Task: estimate the DFT (r2SCAN) result for CaZn2N2 (P-3m1, trigonal).
Answer: high-frequency dielectric constant 6.98, lowest zone-center optical phonon frequency 154 1/cm, maximum zone-center phonon frequency with LO-TO splitting 571 1/cm and mean infrared-active phonon frequency 268 1/cm

Task: estimate the DFT (r2SCAN) result for La2AsO4(N3) (P-1, triclinic).
Answer: high-frequency dielectric constant 3.54

Q: What does DFT (r2SCAN) give for MgBe2Cl6 (P2_1/c, monoclinic)?
A: The high-frequency dielectric constant is 2.80.

Q: What does DFT (r2SCAN) give for BiGaO3 (Pc)?
A: The high-frequency dielectric constant is 5.04, the lowest zone-center optical phonon frequency is 54 1/cm, the maximum zone-center phonon frequency with LO-TO splitting is 721 1/cm and the mean infrared-active phonon frequency is 90 1/cm.

Q: What does DFT (r2SCAN) give for sodium tetrafluoroaluminate (NaAlF4) (Cmcm, orthorhombic)?
A: The high-frequency dielectric constant is 1.83, the lowest optical phonon frequency is 21 1/cm and the maximum zone-center phonon frequency with LO-TO splitting is 752 1/cm.

Q: What does DFT (r2SCAN) give for CsScTe2 (P63/mmc)?
A: The high-frequency dielectric constant is 7.04.

Task: estimate the DFT (r2SCAN) result for CdHfF6 (R-3, rhombohedral).
Answer: high-frequency dielectric constant 2.12, lowest zone-center optical phonon frequency 76 1/cm and maximum zone-center phonon frequency with LO-TO splitting 637 1/cm

Task: estimate the DFT (r2SCAN) result for HfTe6Cl6 (Pbcm, orthorhombic).
Answer: high-frequency dielectric constant 7.21

Q: What does DFT (r2SCAN) give for calcium metatantalate (CaTa2O6) (P-3, trigonal)?
A: The high-frequency dielectric constant is 3.94, the lowest zone-center optical phonon frequency is 41 1/cm, the maximum zone-center phonon frequency with LO-TO splitting is 772 1/cm, the wavenumber of the lowest infrared-active vibration is 186 1/cm and the static birefringence is 1.98.

Task: estimate the DFT (r2SCAN) result for corundum-type Mg4Nb2O9.
Answer: high-frequency dielectric constant 3.80, lowest zone-center optical phonon frequency 87 1/cm and maximum zone-center phonon frequency with LO-TO splitting 809 1/cm

Task: estimate the DFT (r2SCAN) result for cesium hexafluorohafnate (Cs2HfF6) (P-3m1, trigonal).
Answer: high-frequency dielectric constant 2.29

Task: estimate the DFT (r2SCAN) result for LaTiTaO6 (P321, trigonal).
Answer: high-frequency dielectric constant 5.00, lowest zone-center optical phonon frequency -42 1/cm and maximum zone-center phonon frequency with LO-TO splitting 812 1/cm

Q: What does DFT (r2SCAN) give for KScS2 (R-3m, rhombohedral)?
A: The high-frequency dielectric constant is 5.11, the lowest optical phonon frequency is 118 1/cm, the maximum zone-center phonon frequency with LO-TO splitting is 375 1/cm, the greatest of the three principal refractive indices is 2.37 and the maximum principal-axis Born charge Z* for Sc is 4.36 e.

Task: estimate the DFT (r2SCAN) result for Na2Al2O(BO3)2 (C2).
Answer: high-frequency dielectric constant 2.39, lowest optical phonon frequency 37 1/cm and maximum zone-center phonon frequency with LO-TO splitting 1421 1/cm

Task: estimate the hybrid DFT (HSE06) result for Bi(C2O4)(OH) (Pnma, orthorhombic).
Answer: high-frequency dielectric constant 3.28, lowest zone-center optical phonon frequency -279 1/cm and maximum zone-center phonon frequency with LO-TO splitting 3746 1/cm

Task: estimate the DFT (r2SCAN) result for BaSr2SiO5 (I4/mcm, tetragonal).
Answer: high-frequency dielectric constant 3.37, lowest zone-center optical phonon frequency 82 1/cm, maximum zone-center phonon frequency with LO-TO splitting 982 1/cm and mean infrared-active phonon frequency 171 1/cm

Q: What does DFT (r2SCAN) give for cadmium zirconate (CdZrO3) (Pnma, orthorhombic)?
A: The high-frequency dielectric constant is 4.88.

Q: What does DFT (r2SCAN) give for K4Ba2Sb2O (I4/mmm)?
A: The high-frequency dielectric constant is 6.28, the lowest zone-center optical phonon frequency is 45 1/cm, the maximum zone-center phonon frequency with LO-TO splitting is 322 1/cm and the mean infrared-active phonon frequency is 50 1/cm.

Task: estimate the DFT (r2SCAN) result for lead hafnate (PbHfO3) (R3m, rhombohedral).
Answer: high-frequency dielectric constant 5.37, lowest zone-center optical phonon frequency 71 1/cm, maximum zone-center phonon frequency with LO-TO splitting 677 1/cm and mean infrared-active phonon frequency 90 1/cm

Task: estimate the DFT (r2SCAN) result for KLiF2 (Pbca, orthorhombic).
Answer: high-frequency dielectric constant 1.95

Q: What does DFT (PBEsol) give for tantalum pentoxide (Ta2O5) (I4_1/amd, tetragonal)?
A: The high-frequency dielectric constant is 5.37, the lowest zone-center optical phonon frequency is 16 1/cm, the maximum zone-center phonon frequency with LO-TO splitting is 982 1/cm, the maximum principal-axis Born charge Z* for Ta is 9.97 e and the greatest of the three principal refractive indices is 2.38.
In experiments on Ta2O5 (phase not stated), the electronic permittivity is 4.84 (from refractive index squared).

Q: What does DFT (r2SCAN) give for Sc(SCN)S (Pmmn, orthorhombic)?
A: The high-frequency dielectric constant is 4.38.

Task: estimate the DFT (r2SCAN) result for Li2Si6O13 (P-1, triclinic).
Answer: high-frequency dielectric constant 2.22

Task: estimate the DFT (r2SCAN) result for Cs2Na3(CN2)2(N3) (Fmmm, orthorhombic).
Answer: high-frequency dielectric constant 2.59, lowest optical phonon frequency -96 1/cm and maximum zone-center phonon frequency with LO-TO splitting 2188 1/cm

Task: estimate the DFT (r2SCAN) result for BaS2 (C2/c).
Answer: high-frequency dielectric constant 4.61, lowest zone-center optical phonon frequency 68 1/cm and maximum zone-center phonon frequency with LO-TO splitting 472 1/cm

Q: What does hybrid DFT (HSE06) give for Na2SO4 (C2)?
A: The high-frequency dielectric constant is 2.04, the lowest zone-center optical phonon frequency is 97 1/cm, the maximum zone-center phonon frequency with LO-TO splitting is 1239 1/cm and the inverse effective dielectric constant (1/ε_∞ − 1/ε_0) is 0.336.

Q: What does DFT (r2SCAN) give for BaZn2Cl6 (P2, monoclinic)?
A: The high-frequency dielectric constant is 2.90.

Q: What does DFT (r2SCAN) give for LuZrO3F (P2_1, monoclinic)?
A: The high-frequency dielectric constant is 4.04, the lowest zone-center optical phonon frequency is 94 1/cm, the maximum zone-center phonon frequency with LO-TO splitting is 741 1/cm and the mean infrared-active phonon frequency is 233 1/cm.

Task: estimate the DFT (r2SCAN) result for NaAu(SO4)2 (P2_1/c, monoclinic).
Answer: high-frequency dielectric constant 3.14, lowest zone-center optical phonon frequency 39 1/cm, maximum zone-center phonon frequency with LO-TO splitting 1364 1/cm, wavenumber of the lowest infrared-active vibration 39 1/cm and static birefringence 1.34

Task: estimate the DFT (r2SCAN) result for neodymium dititanate (Nd2Ti2O7) (P2_1, monoclinic).
Answer: high-frequency dielectric constant 5.08, lowest zone-center optical phonon frequency 60 1/cm, maximum zone-center phonon frequency with LO-TO splitting 845 1/cm and mean infrared-active phonon frequency 141 1/cm

Q: What does DFT (r2SCAN) give for Pb2MgWO6 (Fm-3m)?
A: The high-frequency dielectric constant is 5.95, the lowest zone-center optical phonon frequency is -126 1/cm and the maximum zone-center phonon frequency with LO-TO splitting is 849 1/cm.

Q: What does DFT (r2SCAN) give for CsCaTaO4 (R-3)?
A: The high-frequency dielectric constant is 2.71, the lowest zone-center optical phonon frequency is 49 1/cm and the maximum zone-center phonon frequency with LO-TO splitting is 857 1/cm.